Simulation summary

AgVF6 [R-3], neutral Ag vacancy, 32-atom cell, from the pure elements / hybrid DFT (HSE06) (remark: doubtful: it includes the strain energy of another functional's geometry) / energy of formation 2.54 eV
TaNi3 [Pm-3n, no. 223], Fe incorporated on the Ni sublattice, 1 in 24 / MACE-MPA-0 (machine-learned potential) / energy of substitution 0.78 eV
TiW2 [I4/mmm, no. 139] / PET-OMAD-S (machine-learned potential) / atomic volume 15.7 Å³ per atom
Hf3Rh4In [R-3m, no. 166], neutral Rh vacancy (8-fold site), 32-atom cell / DFT (r2SCAN) / mean density of states in a window of roughly ±0.4 eV centred on E_F 0.591 states/eV per atom
MgBePbGeP4 [I-4] / SG4 / electron band mass 0.31 mₑ
CaSnO3 [R-3, no. 148], Bi incorporated on the Sn sublattice, 1 in 8 / AM05 / total magnetic moment per cell 1 μB / highest spin moment of any atom 0.150 μB
Sc4Co3RuC8 [I-42m, no. 121] / SevenNet-0 (machine-learned potential) / Voigt–Reuss–Hill shear modulus 61.43 GPa / polycrystalline Young's modulus (Hill) 165.9 GPa / frequency of the highest optical mode at Γ in the computed cell 1216 1/cm / ΔE_mix vs. P4/nmm ScRuC2 and P4/nmm ScCoC2 -4.243 meV per atom / Poisson's ratio (Hill) 0.350 / polycrystalline longitudinal sound velocity 7.006 km s⁻¹
TlPS3(110) surface [Immm, no. 71], 20.5 Å film / hybrid DFT (HSE06) / electron affinity χ 3.39 eV
HfZrCu3(010) surface [Cmcm, no. 63], 12.6 Å film / hybrid DFT (HSE06) / E_vac − E_F 3.41 eV
HfGeO4(100) surface [P-421m, no. 113], 6.9 Å film / DFT (PBEsol) / ionization potential (IP) 7.61 eV
AgSb2F12 [P-1, no. 2], 2D sheet, 1 layer / DFT-LDA / E_vac − E_F 9.81 eV
Sc2In3(110) surface [P4/m, no. 83], 10.0 Å film / DFT (r2SCAN) / surface formation energy 1.32 J/m²
Sn2BiSb3Te8 [R3m, no. 160] / LAK (remark: doubtful: it includes the strain energy of another functional's geometry) / ΔE_f -0.07 eV/atom
Mn3Sn(10-10) surface [P63/mmc, no. 194], 9.3 Å film / hybrid DFT (HSE06) / mean density of states in a window of roughly ±0.2 eV centred on E_F 0.449 states/eV per atom / spin polarization near the Fermi level -29.63 % / highest spin moment of any atom 3.860 μB
BaIrCu [C2/m, no. 12] / DFT (r2SCAN) / atomic volume 24.5 Å³ per atom
YTaN2O [Pmc21, no. 26] / DFT (PBEsol) (remark: doubtful) / electron band mass 1.02 mₑ
α-GeTe [R3m], Au substituting for Ge, 1 in 16 / DFT (PBEsol) (remark: doubtful) / energy of substitution 0.43 eV
WSTe [P-6m2, no. 187], neutral S on the W site (next to 6 S), 24-atom cell, from the pure elements / HSE06+D3(BJ) (remark: doubtful: it includes the strain energy of another functional's geometry) / energy of formation 4.91 eV
fcc Ru(110) surface, 16.0 Å film / DFT (r2SCAN) / surface formation energy 2.91 J/m²
Hf2SiGeO8 [I-4m2, no. 119] / WC / calculated VBM–CBM gap 4.96 eV
ScPt2Zn(10-10) surface [P63/mmc, no. 194], 11.1 Å film / DFT (r2SCAN) / E_vac − E_F 4.13 eV
Ru4NiAl5 [P4/mmm, no. 123] / BEEF-vdW / mean density of states in a window of roughly ±0.2 eV centred on E_F 0.638 states/eV per atom
Y2PtGa2, (010) film, about 8 Å thick (on the ordered crystal's own axes), with Al for the outermost Ga / DFT (r2SCAN) / E_vac − E_F 3.84 eV
InGaAl4N2P4 [Cm, no. 8] / hybrid DFT (HSE06) / atomic volume 17.5 Å³ per atom